Relaxed structures from a DFT study of the ligand transfer F* + BBr3 → Br* + BFBr2, which hands Br to a top In atom (originally bonded to 6 F) on InF3(01-12)

They can include metastable forms and reference structures, such as a clean host or a free molecule. Learned potentials proposed many of the starting structures, and made any amorphous part.

A slab (BBr3F72In24), relaxed in r2SCAN+rVV10 with the first 24 atoms held:
100
Lattice="11.4597 0 0 5.7299 10.2496 0 0 0 27.5" pbc="T T F"
F 4.925 1.24 6.003
F 10.655 1.24 6.003
F 7.801 6.435 6
F 13.531 6.436 6
F 10.554 8.828 6.565
F 16.284 8.828 6.565
F 7.689 9.105 6.56
F 13.419 9.105 6.56
F 5.389 3.709 6.727
F 11.118 3.709 6.727
F 2.524 3.971 6.723
F 8.254 3.971 6.723
In 0.406 0.037 7.272
In 6.136 0.037 7.272
F 1.966 1.437 7.312
F 7.696 1.437 7.312
In 3.796 2.465 7.317
In 9.526 2.465 7.317
In 6.662 5.218 7.319
In 12.392 5.218 7.319
F 4.825 6.239 7.313
F 10.555 6.239 7.314
In 9 7.645 7.278
In 14.73 7.645 7.277
F 4.718 0.984 8.477
F 10.477 1.01 8.489
F 7.559 6.723 8.461
F 13.277 6.725 8.459
F 9.617 8.376 9.132
F 15.362 8.369 9.124
F 6.77 9.58 9.134
F 12.484 9.571 9.122
F 3.726 3.343 9.196
F 9.445 3.347 9.194
F 6.606 4.334 9.201
F 12.356 4.289 9.178
F 11.577 6.759 10.535
F 2.993 0.884 10.581
F 8.739 0.869 10.598
F 8.766 5.944 10.649
F 14.529 5.908 10.587
F 5.859 6.801 10.554
F 5.972 1.768 10.661
F 11.679 1.754 10.76
In 4.107 2.552 11.095
In 9.81 2.571 11.1
In 6.924 5.119 11.123
In 12.688 5.089 11.079
In 9.809 7.662 11.09
In 15.512 7.654 11.094
In 6.948 10.23 11.116
In 12.665 10.24 11.094
F 13.643 8.456 11.461
F 5.089 4.295 11.6
F 10.823 4.315 11.558
F 8.014 8.535 11.636
F 16.606 9.346 11.579
F 10.854 9.377 11.6
F 2.333 3.44 11.683
F 8.036 3.467 11.663
F 7.118 0.679 13.049
F 4.33 1.768 13.02
F 13.025 5.838 12.992
F 7.207 5.908 13.044
F 4.378 6.818 12.985
F 10.103 6.972 13.033
F 1.479 0.608 13.099
F 9.895 1.885 13.072
F 12.022 3.392 13.693
F 14.882 9.202 13.673
F 6.375 3.47 13.769
F 9.218 9.249 14.442
F 12.11 8.568 14.605
F 3.514 4.021 14.691
F 6.107 8.708 14.673
In 13.071 4.814 14.808
In 4.909 2.475 14.888
In 10.493 2.647 14.916
In 7.158 5.04 14.929
In 15.745 7.699 14.859
In 13.461 10.144 14.874
F 9.043 4.116 14.975
In 10.276 7.576 14.998
In 7.507 10.238 15.043
F 11.357 5.875 15.309
F 3.134 1.529 15.515
F 14.185 6.431 15.485
F 8.43 6.624 15.482
F 6.047 0.897 15.595
F 11.518 0.996 15.576
F 8.842 1.504 15.569
F 5.579 6.25 15.57
F 11.968 3.584 16.166
F 6.065 3.712 16.199
F 14.674 8.972 16.166
Br 7.568 9.317 17.531
Br 10.735 8.072 17.561
F 4.257 0.564 17.841
B 9.518 9.67 18.315
Br 9.429 9.449 20.249

A slab (BBr3F72In24), relaxed in r2SCAN+rVV10 with the first 24 atoms held:
100
Lattice="11.4597 0 0 5.7299 10.2496 0 0 0 27.5" pbc="T T F"
F 4.925 1.24 6.003
F 10.655 1.24 6.003
F 7.801 6.435 6
F 13.531 6.436 6
F 10.554 8.828 6.565
F 16.284 8.828 6.565
F 7.689 9.105 6.56
F 13.419 9.105 6.56
F 5.389 3.709 6.727
F 11.118 3.709 6.727
F 2.524 3.971 6.723
F 8.254 3.971 6.723
In 0.406 0.037 7.272
In 6.136 0.037 7.272
F 1.966 1.437 7.312
F 7.696 1.437 7.312
In 3.796 2.465 7.317
In 9.526 2.465 7.317
In 6.662 5.218 7.319
In 12.392 5.218 7.319
F 4.825 6.239 7.313
F 10.555 6.239 7.314
In 9 7.645 7.278
In 14.73 7.645 7.277
F 4.735 0.999 8.482
F 10.446 0.989 8.48
F 7.57 6.707 8.467
F 13.293 6.714 8.466
F 9.627 8.354 9.134
F 15.361 8.38 9.118
F 6.77 9.577 9.12
F 12.501 9.579 9.119
F 3.697 3.328 9.207
F 9.484 3.371 9.186
F 6.627 4.294 9.182
F 12.332 4.316 9.201
F 5.839 6.751 10.491
F 3.017 0.864 10.595
F 8.728 0.881 10.601
F 8.806 5.886 10.635
F 14.525 5.906 10.629
F 11.554 6.729 10.552
F 5.951 1.76 10.721
F 11.699 1.757 10.662
In 4.082 2.56 11.119
In 9.839 2.565 11.07
In 6.941 5.097 11.094
In 12.685 5.095 11.115
In 9.781 7.644 11.107
In 15.532 7.655 11.075
In 6.951 10.239 11.098
In 12.668 10.231 11.099
F 7.925 8.464 11.508
F 13.667 8.457 11.477
F 8.064 3.443 11.648
F 5.087 4.304 11.566
F 10.865 9.344 11.556
F 16.606 9.363 11.565
F 2.293 3.422 11.719
F 10.903 4.214 11.724
F 10.044 1.756 12.998
F 7.231 5.941 12.984
F 13.017 5.858 13.029
F 10.123 6.908 13.024
F 4.486 6.957 12.989
F 7.053 0.574 13.095
F 1.422 0.683 13.06
F 4.252 1.8 13.063
F 6.355 3.485 13.69
F 14.883 9.303 13.708
F 9.209 9.255 13.769
F 12.056 3.527 14.244
F 9.016 4.007 14.602
F 3.544 4.161 14.624
In 7.192 5.019 14.847
F 6.313 8.82 14.823
In 2.065 0.028 14.928
In 10.419 2.491 14.874
In 4.902 2.593 14.877
In 10.052 7.708 14.947
In 4.469 7.891 14.851
In 13.149 5.138 14.968
F 11.921 8.656 15.009
In 13.4 10.106 14.953
F 11.305 6.096 15.374
F 14.253 6.806 15.378
F 5.637 6.3 15.464
F 8.456 6.497 15.516
F 6.062 1.026 15.604
F 11.842 1.143 15.602
F 8.799 1.477 15.595
F 3.25 1.568 15.632
F 6.103 3.78 16.165
F 8.953 9.03 16.214
F 14.832 9.139 16.193
F 10.507 3.55 16.816
Br 13.232 4.248 17.416
B 11.098 4.027 18.006
Br 10.39 5.791 18.485
Br 11.114 2.67 19.405

A slab (BBr3F72In24), relaxed in r2SCAN+rVV10 with the first 24 atoms held:
100
Lattice="11.4597 0 0 5.7299 10.2496 0 0 0 27.5" pbc="T T F"
F 4.925 1.24 6.003
F 10.655 1.24 6.003
F 7.801 6.435 6
F 13.531 6.436 6
F 10.554 8.828 6.565
F 16.284 8.828 6.565
F 7.689 9.105 6.56
F 13.419 9.105 6.56
F 5.389 3.709 6.727
F 11.118 3.709 6.727
F 2.524 3.971 6.723
F 8.254 3.971 6.723
In 0.406 0.037 7.272
In 6.136 0.037 7.272
F 1.966 1.437 7.312
F 7.696 1.437 7.312
In 3.796 2.465 7.317
In 9.526 2.465 7.317
In 6.662 5.218 7.319
In 12.392 5.218 7.319
F 4.825 6.239 7.313
F 10.555 6.239 7.314
In 9 7.645 7.278
In 14.73 7.645 7.277
F 4.722 0.986 8.476
F 10.465 0.993 8.483
F 7.565 6.717 8.463
F 13.277 6.728 8.459
F 9.611 8.377 9.135
F 15.359 8.375 9.123
F 6.774 9.551 9.113
F 12.489 9.583 9.127
F 3.727 3.338 9.201
F 9.445 3.334 9.201
F 6.602 4.335 9.204
F 12.352 4.301 9.184
F 5.851 6.797 10.548
F 11.568 6.765 10.523
F 2.994 0.89 10.562
F 8.741 0.871 10.625
F 14.523 5.913 10.592
F 5.954 1.769 10.686
F 11.664 1.763 10.716
F 8.758 5.949 10.665
In 4.091 2.557 11.112
In 9.808 2.577 11.121
In 6.915 5.116 11.129
In 12.679 5.105 11.087
In 9.802 7.668 11.097
In 15.508 7.66 11.09
In 6.938 10.239 11.069
In 12.662 10.245 11.103
F 13.639 8.459 11.468
F 5.08 4.294 11.616
F 10.821 4.319 11.574
F 8.004 8.555 11.629
F 10.847 9.388 11.6
F 16.608 9.354 11.563
F 2.313 3.443 11.679
F 8.026 3.46 11.668
F 1.453 0.721 13.014
F 13.026 5.847 13.003
F 7.195 5.886 13.048
F 4.378 6.84 12.98
F 10.175 6.971 13.021
F 7.109 0.686 13.062
F 4.285 1.798 13.061
F 9.919 1.905 13.103
F 12.032 3.424 13.73
F 14.9 9.235 13.666
F 6.372 3.47 13.802
F 9.166 9.229 14.248
F 12.126 8.605 14.643
F 6.124 8.77 14.594
F 3.435 3.939 14.812
In 13.049 4.869 14.846
In 15.776 7.736 14.849
In 1.81 0.019 14.903
In 4.915 2.48 14.927
In 13.489 10.168 14.882
In 10.525 2.652 14.958
F 9.046 4.103 15.016
In 7.172 5.047 14.958
In 10.273 7.628 14.981
F 11.372 5.956 15.377
F 8.434 6.661 15.366
F 5.587 6.274 15.533
F 14.221 6.457 15.465
F 6.107 0.943 15.636
F 11.654 1.037 15.62
F 3.239 1.364 15.62
F 8.917 1.481 15.61
F 11.945 3.635 16.203
F 6.051 3.74 16.227
F 14.704 8.989 16.162
F 7.61 9.179 16.826
Br 10.341 8.52 17.429
B 8.205 8.696 18.014
Br 7.524 6.914 18.468
Br 8.191 10.033 19.43

A slab (BBr3F72In24), relaxed in r2SCAN+rVV10 with the first 24 atoms held:
100
Lattice="11.4597 0 0 5.7299 10.2496 0 0 0 27.5" pbc="T T F"
F 4.925 1.24 6.003
F 10.655 1.24 6.003
F 7.801 6.435 6
F 13.531 6.436 6
F 10.554 8.828 6.565
F 16.284 8.828 6.565
F 7.689 9.105 6.56
F 13.419 9.105 6.56
F 5.389 3.709 6.727
F 11.118 3.709 6.727
F 2.524 3.971 6.723
F 8.254 3.971 6.723
In 0.406 0.037 7.272
In 6.136 0.037 7.272
F 1.966 1.437 7.312
F 7.696 1.437 7.312
In 3.796 2.465 7.317
In 9.526 2.465 7.317
In 6.662 5.218 7.319
In 12.392 5.218 7.319
F 4.825 6.239 7.313
F 10.555 6.239 7.314
In 9 7.645 7.278
In 14.73 7.645 7.277
F 4.741 1.011 8.49
F 10.455 0.992 8.479
F 7.557 6.72 8.46
F 13.278 6.736 8.456
F 9.63 8.363 9.131
F 15.347 8.406 9.113
F 6.742 9.574 9.136
F 12.493 9.596 9.147
F 9.452 3.341 9.199
F 3.707 3.355 9.184
F 6.632 4.291 9.179
F 12.337 4.328 9.197
F 5.853 6.766 10.491
F 2.989 0.866 10.588
F 8.73 0.875 10.595
F 8.786 5.919 10.616
F 14.491 5.932 10.601
F 11.596 6.793 10.561
F 5.964 1.754 10.745
F 11.689 1.756 10.69
In 15.533 7.649 11.043
In 4.086 2.555 11.072
In 9.825 2.556 11.101
In 6.942 5.097 11.086
In 12.662 5.104 11.12
In 9.795 7.654 11.101
In 6.928 10.232 11.117
In 12.681 10.23 11.143
F 5.076 4.313 11.522
F 7.945 8.478 11.518
F 10.818 4.298 11.593
F 13.746 8.518 11.614
F 16.593 9.333 11.628
F 10.868 9.357 11.599
F 2.317 3.453 11.662
F 8.06 3.458 11.691
F 4.413 6.84 12.938
F 4.209 1.835 13.024
F 10.046 1.786 13.031
F 7.219 5.876 13.001
F 12.97 5.893 13.033
F 10.118 6.844 13.002
F 7.238 0.635 13.112
F 1.372 0.65 13.089
F 6.273 3.462 13.662
F 12.096 3.467 13.757
F 9.137 9.205 13.839
F 14.922 9.191 14.281
F 11.918 8.665 14.498
F 6.322 8.595 14.645
F 9.174 3.978 14.749
F 3.414 4.188 14.838
In 7.3 4.861 14.823
In 10.626 2.495 14.895
In 4.779 2.622 14.86
In 12.952 5.004 14.912
In 4.529 7.545 14.854
In 10.121 7.687 14.898
In 7.679 10.178 14.952
In 13.268 10.189 15.05
F 8.498 6.432 15.416
F 14.201 6.636 15.442
F 5.786 0.964 15.519
F 3.039 1.641 15.485
F 5.694 6.025 15.504
F 8.936 1.438 15.57
F 11.39 6.207 15.569
F 11.727 0.92 15.659
F 6.198 3.595 16.133
F 11.851 3.692 16.189
F 16.032 8.591 16.805
Br 9.057 9.042 16.924
Br 13.254 9.236 17.471
B 15.355 8.534 18.043
Br 15.148 6.711 18.713
F 15.771 9.466 18.879

A slab (BBr3F72In24), relaxed in r2SCAN+rVV10 with the first 24 atoms held:
100
Lattice="11.4597 0 0 5.7299 10.2496 0 0 0 27.5" pbc="T T F"
F 4.925 1.24 6.003
F 10.655 1.24 6.003
F 7.801 6.435 6
F 13.531 6.436 6
F 10.554 8.828 6.565
F 16.284 8.828 6.565
F 7.689 9.105 6.56
F 13.419 9.105 6.56
F 5.389 3.709 6.727
F 11.118 3.709 6.727
F 2.524 3.971 6.723
F 8.254 3.971 6.723
In 0.406 0.037 7.272
In 6.136 0.037 7.272
F 1.966 1.437 7.312
F 7.696 1.437 7.312
In 3.796 2.465 7.317
In 9.526 2.465 7.317
In 6.662 5.218 7.319
In 12.392 5.218 7.319
F 4.825 6.239 7.313
F 10.555 6.239 7.314
In 9 7.645 7.278
In 14.73 7.645 7.277
F 4.731 0.997 8.481
F 10.452 0.994 8.481
F 7.571 6.705 8.469
F 13.291 6.709 8.467
F 9.622 8.353 9.138
F 15.361 8.371 9.122
F 6.767 9.585 9.131
F 12.495 9.575 9.119
F 3.695 3.337 9.202
F 9.485 3.367 9.19
F 6.624 4.299 9.183
F 12.34 4.282 9.178
F 11.553 6.728 10.51
F 5.849 6.768 10.516
F 3.006 0.879 10.584
F 8.735 0.882 10.6
F 8.808 5.896 10.647
F 14.544 5.905 10.596
F 5.957 1.767 10.694
F 11.703 1.751 10.691
In 4.087 2.562 11.106
In 9.844 2.566 11.081
In 6.943 5.101 11.092
In 12.697 5.099 11.061
In 9.8 7.644 11.114
In 15.53 7.655 11.09
In 6.958 10.232 11.119
In 12.669 10.24 11.093
F 7.96 8.477 11.546
F 13.66 8.459 11.461
F 5.089 4.306 11.562
F 10.868 9.352 11.579
F 16.612 9.352 11.582
F 2.312 3.453 11.729
F 8.07 3.452 11.651
F 10.918 4.23 11.694
F 13.017 5.934 12.949
F 4.282 1.774 13.027
F 10.028 1.789 13.019
F 7.209 5.933 12.987
F 4.421 6.914 13.008
F 10.17 6.913 13.034
F 1.456 0.647 13.086
F 7.087 0.613 13.074
F 6.356 3.465 13.682
F 14.879 9.264 13.704
F 9.18 9.204 13.943
F 12.074 3.494 14.176
F 3.564 4.176 14.569
F 9.013 4.021 14.657
In 7.168 5.005 14.846
In 13.178 5.107 14.823
F 6.27 8.779 14.804
In 10.408 2.519 14.905
In 4.891 2.566 14.853
In 4.429 7.847 14.876
F 12.031 8.561 14.86
In 13.403 10.111 14.927
In 1.995 0.024 15.005
In 10.14 7.638 14.986
F 11.37 5.998 15.387
F 3.147 1.681 15.533
F 5.629 6.278 15.486
F 8.468 6.466 15.475
F 14.28 6.673 15.496
F 6.001 0.952 15.563
F 11.735 1.079 15.57
F 8.768 1.485 15.594
F 6.086 3.737 16.15
F 14.78 9.099 16.187
F 13.055 4.097 16.734
F 10.832 3.496 16.798
Br 9.095 9.072 16.971
B 11.969 3.795 17.652
Br 12.476 2.186 18.683
Br 11.536 5.409 18.711

A slab (BrF71In24), relaxed in r2SCAN+rVV10 with the first 24 atoms held:
96
Lattice="11.4597 0 0 5.7299 10.2496 0 0 0 27.5" pbc="T T F"
F 4.925 1.24 6.003
F 10.655 1.24 6.003
F 7.801 6.435 6
F 13.531 6.436 6
F 10.554 8.828 6.565
F 16.284 8.828 6.565
F 7.689 9.105 6.56
F 13.419 9.105 6.56
F 5.389 3.709 6.727
F 11.118 3.709 6.727
F 2.524 3.971 6.723
F 8.254 3.971 6.723
In 0.406 0.037 7.272
In 6.136 0.037 7.272
F 1.966 1.437 7.312
F 7.696 1.437 7.312
In 3.796 2.465 7.317
In 9.526 2.465 7.317
In 6.662 5.218 7.319
In 12.392 5.218 7.319
F 4.825 6.239 7.313
F 10.555 6.239 7.314
In 9 7.645 7.278
In 14.73 7.645 7.277
F 4.724 0.991 8.481
F 10.464 0.999 8.484
F 7.561 6.715 8.465
F 13.286 6.721 8.461
F 9.624 8.369 9.13
F 15.356 8.372 9.125
F 6.769 9.589 9.133
F 12.492 9.578 9.123
F 3.717 3.344 9.195
F 9.448 3.334 9.202
F 6.614 4.303 9.184
F 12.35 4.303 9.187
F 5.838 6.773 10.519
F 11.574 6.761 10.522
F 2.999 0.874 10.608
F 8.741 0.865 10.618
F 8.785 5.921 10.63
F 14.518 5.908 10.612
F 5.962 1.763 10.69
F 11.682 1.755 10.739
In 4.095 2.561 11.094
In 9.817 2.563 11.113
In 6.934 5.109 11.089
In 12.674 5.1 11.098
In 9.802 7.652 11.095
In 15.514 7.651 11.091
In 6.943 10.23 11.12
In 12.666 10.235 11.099
F 7.961 8.482 11.544
F 13.65 8.458 11.482
F 5.091 4.302 11.578
F 10.822 4.306 11.58
F 16.601 9.342 11.583
F 10.86 9.361 11.593
F 2.319 3.447 11.679
F 8.042 3.458 11.668
F 4.281 1.8 13.033
F 7.222 5.904 12.997
F 12.99 5.891 13.01
F 4.406 6.867 12.997
F 10.182 6.915 13.014
F 1.379 0.608 13.112
F 7.117 0.648 13.068
F 9.955 1.854 13.084
F 6.352 3.46 13.717
F 12.046 3.463 13.734
F 14.889 9.221 13.713
F 9.146 9.221 13.906
F 3.411 4.044 14.759
F 12.011 8.687 14.813
In 4.88 2.55 14.875
In 10.58 2.586 14.931
F 9.057 4.01 14.909
In 12.987 4.949 14.864
In 7.192 4.99 14.863
In 4.325 7.729 14.885
In 10.153 7.703 14.933
F 6.151 8.751 14.883
In 13.473 10.175 14.913
In 7.668 10.194 15.002
F 8.454 6.525 15.395
F 11.369 6.145 15.478
F 5.601 6.221 15.484
F 14.201 6.493 15.504
F 6.11 1.031 15.607
F 8.985 1.429 15.631
F 3.2 1.533 15.552
F 11.794 1.073 15.676
F 6.075 3.742 16.174
F 11.867 3.726 16.199
F 14.683 8.983 16.195
Br 9.066 9.022 16.98
